Crystal & Symmetry & System & Functional & Result \\
\hline
Al2VTi & - & (100)-oriented film, film thickness ca. 8 Å, Miller indices {110} in the underlying tetragonal lattice, In substitution at the outermost Al positions & PBEsol & net spin moment 0.0 μB per atom \\
AlGa8Ni6 & R-3, No. 148 & - & MACE-MPA-0 (machine-learned potential) & ΔHf -0.4 eV/atom \\
CoRh4V4 & I4/mmm, No. 139 & substitutional Cu impurity at the Rh site, on 1 of 12 sublattice sites & r2SCAN & electronic density of states near the Fermi level (within about 0.4 eV) 1.037 states/eV per atom \\
InGa3Al2As6 & P1 & Ge substituting for As (site 6 of 6), 1 in 12 & r2SCAN & length of lattice vector a 4.053 angstrom; b-axis length 7.048 angstrom; lattice parameter c 10.78 angstrom; average of the 4 shortest interatomic distances from the doping site 2.446 angstrom; lattice volume change on a per-atom basis 0.379 % \\
SnGe12Si3 & Pm, No. 6 & substitutional Al impurity at the Ge site (site 12 of 12), on 1 of 24 sublattice sites & PBEsol & length of lattice vector a 6.999 angstrom; b-axis length 3.986 angstrom; lattice parameter c 13.41 angstrom; average of the 4 shortest interatomic distances from the doping site 2.503 angstrom; lattice volume change on a per-atom basis 0.122 % \\
Zn4Cu2AuNi & R-3m, No. 166 & - & PBEsol & electronic density of states near the Fermi level (within about 0.4 eV) 0.291 states/eV per atom \\
SrLaSi3 & Cmcm & neutral Si vacancy (site 2 of 3), 30-atom cell, from the pure elements & r2SCAN & E_form 0.1 eV \\
CuYSrS3 & Cmcm, No. 63 & - & SOGGA & theoretical maximum bandgap in the neighbourhood of the Fermi energy 1.187 eV; theoretical E_gap (HOMO-LUMO) 1.187 eV \\
(10-11)-oriented In2Ti3 surface & R-3m, No. 166 & 7.8-Å-thick slab & PBEsol & net spin moment 0.2 μB per atom \\
(11-20)-oriented Nb2Li2Se3S surface & P3m1, No. 156 & 5.2-Å-thick slab & HISS & theoretical band gap 0.9 eV \\
GaFrS2 & C2/c, No. 15 & - & HSE06 & length of lattice vector a 7.692 angstrom; b-axis length 12.60 angstrom; lattice parameter c 5.950 angstrom; density ρ 4.447 g/cm^3; mean NN distance 2.659 angstrom; lattice parameter β (conventional cell) 112.4 deg \\
Zn4Ag3Rh & P4/mmm, No. 123 & - & HSE06 & theoretical band gap 0.0 eV \\
YPd8Ga4 & C2/m & Sn substituting for Ga, 1 in 8 & HSE06 & electronic density of states near the Fermi level (within about 0.4 eV) 0.333 states/eV per atom \\
MgCu2 & P63/mmc & neutral Mg vacancy, 36-atom cell & r2SCAN & electronic density of states near the Fermi level (within about 0.4 eV) 0.369 states/eV per atom \\
CaIn2Ir4Ge4 & - & (001) film, about 13 Å thick (on the ordered crystal's own axes), with Si for the outermost Ge & PBEsol & mean NN distance 2.484 angstrom; thickness excluding van der Waals radii 11.98 angstrom; nearest-neighbour distance from a substitution site to the rest of the slab 2.368 angstrom \\
Ca2CoTeO6 & P21/c & In substituting for Ca, 1 in 8 & PBEsol & ΔE_sub 4.3 eV \\